Computed values

* F-precovered (7.2 atoms/nm²) Si termination of tetragonal WSi2(112) with one H adatom added, 1.24 nm² cell: rev-vdW-DF2 (remark: the surface itself rearranges; may include a further rebuilding of the surface) smallest bond length between H of the adsorbate and W of the surface 1.75 angstrom